Simulation summary

Al4AsP3 (P63mc) | DFT-LDA (remark: doubtful: it includes the strain energy of another functional's geometry) | mixing enthalpy with respect to P63mc AlAs and P63mc AlP 2.748 meV atom⁻¹